r2SCAN gives Ba1 Ga1 Ge1 Ir2 in #107 a per-atom electron population of the occupied Ga(4p) states of 2.4, an occupied Ga 4p band center relative to the Fermi level of -2.93 eV, a per-atom electron population of the occupied Ge(4s) states of 1.5, an occupied Ge 4s band center relative to the Fermi level of -9.04 eV, a per-atom electron population of the occupied Ge(4p) states of 3.0 and an occupied Ge 4p band center relative to the Fermi level of -3.49 eV.
r²SCAN+U predicts that Pb2CuPuO8 in C2/m has a per-atom electron population of the occupied Pb(6s) states of 1.0, a centroid of the occupied Pb 6s PDOS (E_VBM = 0) of -7.47 eV, a per-atom electron population of the occupied Pb(6p) states of 0.8, a centroid of the occupied Pb 6p PDOS (E_VBM = 0) of -3.88 eV, a per-atom electron population of the occupied Cu(3d) states of 9.2 and a centroid of the occupied Cu 3d PDOS (E_VBM = 0) of -3.56 eV.
r2SCAN gives Ba2Pt3AuGe4 in P-4m2 a per-atom electron population of the occupied Ba(5p) states of 6.0, an occupied Ba 5p band center relative to the Fermi level of -13.15 eV, a per-atom electron population of the occupied Pt(5d) states of 9.1, an occupied Pt 5d band center relative to the Fermi level of -3.42 eV, a per-atom electron population of the occupied Au(5d) states of 9.6 and an occupied Au 5d band center relative to the Fermi level of -5.06 eV.
r2SCAN gives Ag2 N1 Pt1 Sr6 in #14 a per-atom electron population of the occupied Pt(5d) states of 9.6, an occupied Pt 5d band center relative to the Fermi level of -2.72 eV, a per-atom electron population of the occupied Ag(4d) states of 9.9, an occupied Ag 4d band center relative to the Fermi level of -4.79 eV, a per-atom electron population of the occupied N(2p) states of 4.9 and an occupied N 2p band center relative to the Fermi level of -1.79 eV.
r2SCAN predicts that Mo6 Ta5 Zr1 in #71 has a per-atom electron population of the occupied Zr(4d) states of 3.1, an occupied Zr 4d band center relative to the Fermi level of -1.79 eV, a per-atom electron population of the occupied Ta(5d) states of 3.9, an occupied Ta 5d band center relative to the Fermi level of -1.99 eV, a per-atom electron population of the occupied Mo(4d) states of 5.3 and an occupied Mo 4d band center relative to the Fermi level of -1.86 eV.
r2SCAN predicts that Li6Sr3Ta2O11 in Pmma has a per-atom electron population of the occupied Ta(5d) states of 2.4, a centroid of the occupied Ta 5d PDOS (E_VBM = 0) of -3.41 eV, a per-atom electron population of the occupied O(2p) states of 5.2 and a centroid of the occupied O 2p PDOS (E_VBM = 0) of -1.96 eV.
r²SCAN+rVV10 gives Br5 Cl1 Cs2 Re1 in #107 a per-atom electron population of the occupied Cl(3p) states of 5.5 and a centroid of the occupied Cl 3p PDOS (E_VBM = 0) of -2.74 eV.
r2SCAN gives Cu1 Lu1 Sn1 in #186 a per-atom electron population of the occupied Lu(5d) states of 2.3, an occupied Lu 5d band center relative to the Fermi level of -2.93 eV, a per-atom electron population of the occupied Lu(4f) states of 14, an occupied Lu 4f band center relative to the Fermi level of -5.42 eV, a per-atom electron population of the occupied Cu(3d) states of 9.7 and an occupied Cu 3d band center relative to the Fermi level of -3.59 eV.
r2SCAN predicts that Mg1 Pt3 Sn5 in #15 has a per-atom electron population of the occupied Pt(5d) states of 9.1, an occupied Pt 5d band center relative to the Fermi level of -3.99 eV, a per-atom electron population of the occupied Sn(5s) states of 1.5, an occupied Sn 5s band center relative to the Fermi level of -7.70 eV, a per-atom electron population of the occupied Sn(5p) states of 2.6 and an occupied Sn 5p band center relative to the Fermi level of -3.77 eV.
r²SCAN+rVV10 gives ordered Mg0.5Cd0.5Se in #115 a per-atom electron population of the occupied Cd(4d) states of 10, a centroid of the occupied Cd 4d PDOS (E_VBM = 0) of -7.50 eV, a per-atom electron population of the occupied Se(4p) states of 5.3 and a centroid of the occupied Se 4p PDOS (E_VBM = 0) of -1.69 eV.
r2SCAN gives In6 O12 Po1 in #148 a per-atom electron population of the occupied O(2p) states of 4.9 and a centroid of the occupied O 2p PDOS (E_VBM = 0) of -1.84 eV.
r2SCAN gives Ge1 Ir1 Sr1 in #198 a per-atom electron population of the occupied Ir(5d) states of 8.4, an occupied Ir 5d band center relative to the Fermi level of -2.35 eV, a per-atom electron population of the occupied Ge(4s) states of 1.6, an occupied Ge 4s band center relative to the Fermi level of -8.94 eV, a per-atom electron population of the occupied Ge(4p) states of 3.1 and an occupied Ge 4p band center relative to the Fermi level of -3.14 eV.
r2SCAN gives CdO in P3m1 a per-atom electron population of the occupied Cd(4d) states of 9.9, a centroid of the occupied Cd 4d PDOS (E_VBM = 0) of -6.51 eV, a per-atom electron population of the occupied O(2p) states of 5.3 and a centroid of the occupied O 2p PDOS (E_VBM = 0) of -1.97 eV.
r2SCAN gives In1 Rh1 Sn2 in #63 a per-atom electron population of the occupied Sn(5s) states of 1.4, an occupied Sn 5s band center relative to the Fermi level of -7.63 eV, a per-atom electron population of the occupied Sn(5p) states of 2.5 and an occupied Sn 5p band center relative to the Fermi level of -3.97 eV.
r2SCAN gives Ca1 Mn1 S3 Sr1 in #62 a per-atom electron population of the occupied Mn(3d) states of 5.4, a centroid of the occupied Mn 3d PDOS (E_VBM = 0) of -2.32 eV, a per-atom electron population of the occupied S(3p) states of 5.3 and a centroid of the occupied S 3p PDOS (E_VBM = 0) of -2.25 eV.
r2SCAN gives Cs2 Nb6 O18 Ti1 in #164 a per-atom electron population of the occupied O(2p) states of 4.9 and a centroid of the occupied O 2p PDOS (E_VBM = 0) of -2.12 eV.